Calculated properties

## tetragonal CsRbPtH4 (space group I-4m2, no. 119), uniaxial strain ∥ [100]: +2%
DFT-HSE06 results
c lattice constant: 8.411 angstrom
ρ: 4.242 g/cm3
average nearest-neighbor distance ⟨d_NN⟩: 2.059 angstrom
minimum first-shell coordination distance d_min of Cs: 3.090 angstrom
distance from cesium to the furthest atom in its first coordination sphere: 3.103 angstrom
average transverse strain: -0.639 %